[r²SCAN+rVV10] a-SiO2 surface at a coverage of 4.1 OH/nm², band of the O-H stretch of hydrogen-bonded OH bonded to Si (the higher in wavenumber of 2 such; one mode per cell) at the reacting site before the step O-H* + Hf(NEtMe)4 → O-Hf(NEtMe)3* + HNEtMe, 1.5 nm² per periodic cell (remark: such values missed their lab check in r2SCAN+rVV10; one small patch, and a learned potential made the glass): harmonic wavenumber = 3604 cm-1, harmonic vibrational frequency upon H-to-D isotopic substitution = 2624 cm-1
[PBEsol] hydroxylated m-HfO2(-111) surface (OH coverage: 2.3 nm⁻² terminal, 2.3 nm⁻² bridging), band of the symmetric C-H stretch of CH3 bonded to N (2 modes per cell) at the reacting site after the step O-H* + SiMe2(NMe2)2 → O-SiMe2(NMe2)* + HNMe2, 1.3 nm² per periodic cell (remark: such values missed their lab check in r2SCAN+rVV10; the product may have lower forms): harmonic freq. (intensity-weighted avg.) = 2914 cm-1
[PBEsol at r²SCAN's lattice] Si, carbon–antimony defect pair (C_i–Sb_Si), charge +1, Cs symmetry, local vibrational mode: the highest of 3: harmonic mode frequency ω (64-site supercell, Brillouin zone sampled at one point) = 996 cm-1
[PBEsol] β-Si3N4(0001) with 6.0 NH2 and 6.0 NH per nm², band of the rock of CH3 bonded to Si (the highest in wavenumber of 4 such; 2 modes per cell) at the reacting site after the step N-H* + SiMe3(NMe2) → N-SiMe2(NMe2)* + CH4, 1.5 nm² cell (remark: such values missed their lab check in r2SCAN+rVV10; the product may have lower forms): harmonic freq. (intensity-weighted avg.) = 819 cm-1
[r2SCAN] molybdenite (MoS2) (P63/mmc), hydrogen–chlorine defect pair (H_i–Cl_S), 2H polytype, at the measured lattice, charge 0, Cs symmetry, local vibrational mode: the 5th highest of 5, mostly of atoms other than the defect's H, in a phonon gap (remark: its lab check passed, but had no case like this): harmonic wavenumber = 249 cm-1
[r2SCAN] diamond (C), hydrogen in an interstitial position (H_i), charge 0, D3d symmetry, local vibrational mode: the only one (remark: rough, as the stretch pulls hard on its neighbours): harmonic wavenumber = 2675 cm-1, ω_harm (defect H → D) = 1912 cm-1
[r2SCAN] 4H-SiC, fluorine–silicon defect pair (F_i–Si_C), 4H polytype, charge +1, Cs symmetry, local vibrational mode: the 2nd highest of 2, in a phonon gap (remark: its lab check passed, but had no case like this): harmonic wavenumber = 682 cm-1, wavenumber ν̃ in the harmonic approximation (Si-30 replacing Si-28 on the defect's Si site) = 675 cm-1
[HSE06 at r²SCAN's lattice] Ga1 N1, fluorine–boron defect pair (FN–BGa), charge 0, C3v symmetry, local vibrational mode: the 2nd highest of 5, 2-fold degenerate (remark: may lie within the host's longitudinal optical band): harmonic wavenumber = 800 cm-1
[PBEsol at r²SCAN's lattice] Al1 N1, hydrogen–hydrogen defect pair (H_i–H_i), charge 0, C3v symmetry, local vibrational mode: the 2nd highest of 3, a rattling of H2 mixed with its rotation, which is far from harmonic, 2-fold degenerate: harmonic wavenumber = 1303 cm-1
[PBEsol] hydroxylated α-Al2O3(0001) (15.3 bridging OH/nm²), band of the bend of OH bonded to two Al (mixed with the rock of CH3 bonded to Si; the 3rd highest in wavenumber of 3 such; 2 modes per cell) at the reacting site after the step O-H* + SiMe3Cl → O-SiMe3* + HCl, 1.4 nm² per periodic cell (remark: such values missed their lab check in r2SCAN+rVV10; the product may have lower forms): harmonic freq. (intensity-weighted avg.) = 778 cm-1
[RPBE at r²SCAN's lattice] HfZrO4 (Pc), Sc on Hf's site next to interstitial H, polar orthorhombic phase, Hf and Zr in alternate (001) planes, charge -2, C1 symmetry, local vibrational mode: the highest of 3: harmonic wavenumber = 1534 cm-1
[ωB97X-D3(BJ)] gaseous VBr3, name: vanadium tribromide: mode 1 harmonic frequency (6 modes sorted low to high) = 56 cm-1, mode 2 harmonic frequency (6 modes sorted low to high) = 61 cm-1, mode 3 harmonic frequency (6 modes sorted low to high) = 74 cm-1, mode 4 harmonic frequency (6 modes sorted low to high) = 221 cm-1, mode 5 harmonic frequency (6 modes sorted low to high) = 367 cm-1, mode 6 harmonic frequency (6 modes sorted low to high) = 410 cm-1
[PBEsol] adsorbate-free Ru(0001), band of the Ru-O stretch of O bonded to Mo and Ru (one mode per cell) at the reacting site after the step MoOCl4 → MoOCl3* + Cl*, 1.0 nm² per periodic cell (remark: such values missed their lab check in r2SCAN+rVV10; the product may have lower forms): harmonic wavenumber = 401 cm-1